Simulation summary

## Ga2S2Se (Imm2), -1.2% equibiaxial strain in (100)
r2SCAN results
theoretical band gap: 0.9 eV

## Ba2BiTaO6 (P4/mmm), 12 GPa
LAK results
density of states within about 0.2 eV of the Fermi level: 0.092 states/eV per atom

## ordered Mg0.5Zn0.5O (P3m1), +1.6% equibiaxial strain in (0001)
rigid-ion Morse (force field) results
lowest optical phonon at the zone centre (negative if imaginary): 150.7 cm⁻¹

## Sc3BiO6 (R32), ordered R3 structure with 38% unlike-atom pairs
MACE-MPA-0 (machine-learned potential) results
bulk modulus: 139 GPa

## SnCdTeSe (C2)
PET-OMAD-S (machine-learned potential) results
shear modulus (Hill average): 15.87 GPa
Young's modulus (Hill average): 42.48 GPa

## Zr2N2O (I4/mmm)
WC results
remark: doubtful: it includes the strain energy of another functional's geometry
formation energy: -2.2 eV/atom

## TiTaMo2 (Pmmm)
PET-OMAD-S (machine-learned potential) results
lowest optical phonon at the zone centre (negative if imaginary): 136.2 cm⁻¹

## PrNi2As2 (P4/nmm)
PBE results
volume: 17 Å³/atom